First-principles data

crystal  space group  case  method  remark  surface energy per unit area [J/m^2]
Mn2ZnO6(11-20) slab  P-31m  9.6 Å thin film  vdW-DF-cx  doubtful: it includes the strain energy of another functional's geometry  1.14
BaCoSi2(100) slab  Pmmn  7.7 Å thin film  r2SCAN+rVV10  -  1.26
Al5NP3As(100) slab  Imm2  5.6 Å thin film  r²SCAN  -  1.06
FePt4Pd4  I4/mmm  (110) surface, 17.4 Å film  GGA-PBEsol  -  1.95
TiV2  I4/mmm  (110) surface, 10.7 Å film  PET-MAD-S 1.6 (machine-learned potential)  -  2.37
VCo3Ni4  I4/mmm  (100) surface, 3.4 Å film  MACE-MPA-0 (machine-learned potential)  -  2.39
Ag2Al(100) slab  C2/c  7.1 Å thin film  BEEF-vdW  doubtful: it includes the strain energy of another functional's geometry  0.96
Ca2FeN2(001) slab  C2/m  22.5 Å thin film  GGA-PBEsol  not the ground state  1.19
TiTa(001) slab  P4/nmm  19.3 Å thin film  MACE-MPA-0 (machine-learned potential)  -  1.53
TaRu5Si4(110) slab  P4/mmm  8.2 Å thin film  r2SCAN+D3(BJ)-ATM+SOC  doubtful: it includes the strain energy of another functional's geometry  2.40
V2MoGe6(001) slab  C222  13.2 Å thin film  MACE-MPA-0 (machine-learned potential)  -  1.02
Ag2GeSSe2(100) slab  Cmc2_1  18.2 Å thin film  r²SCAN  -  0.13
ScPdGa(001) slab  Pnma  15.0 Å thin film  SOGGA  doubtful: it includes the strain energy of another functional's geometry  2.05
Ca3STe2(10-10) slab  P6_3/mmc  11.0 Å thin film  GGA-PBEsol  doubtful: the cells may differ in a second way, such as a distortion that only some of them made, so their differences needn't come from the stated change  0.97
RuNiCu2  R3m  (11-20) surface, 3.9 Å film  HSE  doubtful: it includes the strain energy of another functional's geometry  1.62
IrGe4(001) slab  Ccce  5.7 Å thin film  r²SCAN  -  0.93